DFT results

1. germanium (Ia-3), substitutional Al atom (Al_Ge), 1 in 32: optB86b-vdW (remark: doubtful: it includes the strain energy of another functional's geometry) energy of substitution -0.07 eV
2. CsAlS2 (C2/c): r2SCAN bulk modulus 17 GPa
3. Pb2SnS3 (P-3m1), Au on the Pb site (Au_Pb), 1 in 8: PBE cell parameter a 4.174 Å, cell length c 10.42 Å, mean dopant-site bond length (CN = 6) 2.887 Å, per-atom volume change ΔV/V_0 -0.863 %
4. Janus SnSSe, nanosheet, 3 layers: PBE+D3(BJ) (remark: doubtful) valence band maximum below the vacuum level 6.36 eV
5. InAl2P2As (P3m1): HSE06 theoretical largest energy gap near the Fermi level 2.074 eV, theoretical HOMO-LUMO energy gap ΔE_HL 2.074 eV
6. silicon carbide (Imm2), under +2.25% of biaxial strain in the (110) plane: rVV10 theoretical largest energy gap near the Fermi level 1.437 eV, theoretical HOMO-LUMO energy gap ΔE_HL 1.437 eV [experimental value: unstrained SiC (phase not stated): band gap 2.3 eV (298 K, one of two polymorphs)]
7. Ti2Mo3 (100) surface (C2/m), 19.0 Å film: PBE density of states within about 0.2 eV of the Fermi energy 1.064 states/eV per atom
8. Nb2SC MAX phase (P63/mmc), P on the C site (P_C), 1 in 8: LAK density of states within about 0.4 eV of the Fermi energy 0.447 states/eV per atom
9. CsCl-type AlRu: r2SCAN density of states within about 0.4 eV of the Fermi energy 0.707 states/eV per atom
10. wurtzite tin carbide (11-20) surface, 3.5 Å film, hydrogen-capped: PBEsol electron affinity (EA) 1.80 eV
11. Si7Ge (P-43m): PET-OMat-S (machine-learned potential) Voigt–Reuss–Hill shear modulus 58.85 GPa, VRH-averaged elastic modulus E 143.1 GPa, enthalpy of mixing ΔH_mix with respect to pure Fd-3m silicon and Fd-3m germanium 7.962 meV per atom, polycrystalline Poisson's ratio ν (Hill average) 0.215, Vickers hardness H_V from an empirical formula 8.886 GPa, isotropic aggregate V_P 7.765 km/s
12. Fe2CoNi (110) surface (P4/mmm), 5.1 Å film: EAM (force field) E_surf 1.76 J m⁻²